Calculated properties

formula	case	theory	remark	result
TiSi$_{2}$O$_{6}$ in non-crystalline form	one NO molecule, at one cell's lowest site, centred 2.49 Å from the nearest atom of the undisturbed glass, closest contact N to Ti 2.73 Å, at rest	r2SCAN+rVV10	a learned potential made the glass; bonds of the glass change; the search can miss sites where the gas takes an electron or reacts; counted from a lower form of the glass	net molecular charge (Bader) 0.01 e; fraction of the free-molecule spin retained on the molecule 0.94; length of the intramolecular bond (r$_{intra}$) 1.161 Å; maximum displacement d$_{max}$ of any glass atom 0.56 Å; glass-network distortion energy ΔE$_{dist}$ 0.08 eV
borosilicate glass with four B to 15 Si (modelled as Si30B8O72)	one CO2 molecule, at one cell's lowest site, centred 2.96 Å from the nearest atom of the undisturbed glass, closest contact O to B 2.79 Å, at rest	r2SCAN+rVV10	the glass is a bond-switching model	net molecular charge (Bader) -0.01 e; maximum bond length in the molecule 1.169 Å; maximum displacement d$_{max}$ of any glass atom 0.05 Å; glass-network distortion energy ΔE$_{dist}$ 0.02 eV
normal-density SiO$_{2}$ continuous random network generated by bond switching	one Cl2 molecule, at one cell's lowest site, centred 3.1 Å from the nearest atom of the undisturbed glass, closest contact Cl to O 2.68 Å, at rest	r2SCAN+rVV10	the glass is a bond-switching model	net molecular charge (Bader) -0.01 e; length of the intramolecular bond (r$_{intra}$) 1.986 Å; maximum displacement d$_{max}$ of any glass atom 0.06 Å; glass-network distortion energy ΔE$_{dist}$ 0.01 eV
amorphous SiOₓ with x = 1.5 (modelled as Si44O66)	one triplet O2 molecule, at one cell's bottleneck, in a ring of 6 Si and 6 O atoms, centred 1.99 Å from the nearest atom of the undisturbed glass, closest contact O to O 2.37 Å, at the transition state	r2SCAN+rVV10	the glass is a bond-switching model; the search can miss sites where the gas takes an electron or reacts	net molecular charge (Bader) -0.09 e; fraction of the free-molecule spin retained on the molecule 0.95; length of the intramolecular bond (r$_{intra}$) 1.232 Å; maximum displacement d$_{max}$ of any glass atom 0.42 Å; glass-network distortion energy ΔE$_{dist}$ 0.40 eV
amorphous ZnSnO3	one H2 molecule, at one cell's bottleneck, centred 1.66 Å from the nearest atom of the undisturbed glass, closest contact H to O 1.68 Å, at the transition state	r2SCAN+rVV10	a learned potential made the glass; for the intact gas, which may also react with the glass; the gas reacts beyond the saddle; the energy may include a settling of the glass; a lower path may be missing	net molecular charge (Bader) 0.01 e; length of the intramolecular bond (r$_{intra}$) 0.768 Å; maximum displacement d$_{max}$ of any glass atom 0.40 Å; glass-network distortion energy ΔE$_{dist}$ 0.57 eV
amorphous Zr2Al2O7	one H2 molecule, at one cell's lowest site, centred 2.38 Å from the nearest atom of the undisturbed glass, closest contact H to O 2.11 Å, at rest	r2SCAN+rVV10	a learned potential made the glass; for the intact gas, which may also react with the glass	net molecular charge (Bader) -0.02 e; length of the intramolecular bond (r$_{intra}$) 0.752 Å; maximum displacement d$_{max}$ of any glass atom 0.07 Å; glass-network distortion energy ΔE$_{dist}$ 0.04 eV
GeS$_{2}$ in non-crystalline form	one NH3 molecule, at one cell's bottleneck, centred 2.67 Å from the nearest atom of the undisturbed glass, closest contact H to S 2.60 Å, at the transition state	r2SCAN+rVV10	a learned potential made the glass; one of the path's saddles is unconfirmed, so the barrier may be too low; a lower path may be missing	net molecular charge (Bader) 0.01 e; maximum bond length in the molecule 1.021 Å; maximum displacement d$_{max}$ of any glass atom 0.68 Å; glass-network distortion energy ΔE$_{dist}$ 0.20 eV
amorphous Si$_{40}$O$_{70}$ (SiOₓ, x = 1.75)	one N2 molecule, at one cell's lowest site, centred 3.17 Å from the nearest atom of the undisturbed glass, closest contact N to O 3.17 Å, at rest	r2SCAN+rVV10	the glass is a bond-switching model	net molecular charge (Bader) -0.01 e; length of the intramolecular bond (r$_{intra}$) 1.112 Å; maximum displacement d$_{max}$ of any glass atom 0.03 Å; glass-network distortion energy ΔE$_{dist}$ 0.00 eV
Hf$_{2}$Si$_{2}$O$_{5}$N$_{2}$ in non-crystalline form	one H2 molecule, at one cell's bottleneck, in a ring of 3 Hf, 2 Si, 1 N and 4 O atoms, centred 1.57 Å from the nearest atom of the undisturbed glass, closest contact H to O 1.69 Å, at the transition state	r2SCAN+rVV10	a learned potential made the glass; bonds of the glass change	net molecular charge (Bader) -0.03 e; length of the intramolecular bond (r$_{intra}$) 0.749 Å; maximum displacement d$_{max}$ of any glass atom 0.54 Å; glass-network distortion energy ΔE$_{dist}$ 0.67 eV
ZrO$_{2}$ in non-crystalline form	one triplet O2 molecule, at one cell's lowest site, centred 2.26 Å from the nearest atom of the undisturbed glass, closest contact O to O 2.31 Å, at rest	r2SCAN+rVV10	a learned potential made the glass; the search can miss sites where the gas takes an electron or reacts	net molecular charge (Bader) -0.17 e; fraction of the free-molecule spin retained on the molecule 0.91; length of the intramolecular bond (r$_{intra}$) 1.235 Å; maximum displacement d$_{max}$ of any glass atom 0.17 Å; glass-network distortion energy ΔE$_{dist}$ 0.21 eV
MgAl$_{2}$O$_{4}$ in non-crystalline form	one N2 molecule, at one cell's lowest site, centred 2.42 Å from the nearest atom of the undisturbed glass, closest contact N to Al 1.97 Å, at rest	r2SCAN+rVV10	a learned potential made the glass; the gas is partly an ion, which semilocal DFT favours	net molecular charge (Bader) -0.32 e; length of the intramolecular bond (r$_{intra}$) 1.112 Å; maximum displacement d$_{max}$ of any glass atom 0.26 Å; glass-network distortion energy ΔE$_{dist}$ 0.50 eV
As$_{2}$Se$_{3}$ in non-crystalline form	one CH4 molecule, at one cell's lowest site, centred 2.97 Å from the nearest atom of the undisturbed glass, closest contact H to Se 2.78 Å, at rest	r2SCAN+rVV10	a learned potential made the glass	net molecular charge (Bader) -0.06 e; maximum bond length in the molecule 1.094 Å; maximum displacement d$_{max}$ of any glass atom 0.68 Å; glass-network distortion energy ΔE$_{dist}$ 0.10 eV